DFT results

wurtzite GaN alloyed with Be and Ge at 16.7% and 16.7% of the cation sites, respectively, no applied stress, one SQS realization with cell contents Ga32Be8Ge8N48; LDA (remark: not checked against measurements); electromechanical coupling kt²: 1.2 %
wurtzite GaN alloyed with Mg and Sn at 12.5% and 12.5% of the cation sites, respectively, no applied stress, one SQS realization with cell contents Ga36Mg6Sn6N48; PBEsol (remark: not checked against measurements); electromechanical coupling kt²: 2.9 %
wurtzite AlN with In on 16.7% of the cation sites and La on 16.7% of the cation sites, stress-free, one quasi-random Al32In8La8N48 cell; r2SCAN (remark: the same calculation in r2SCAN+rVV10 missed its lab check); electromechanical coupling kt²: 3.9 %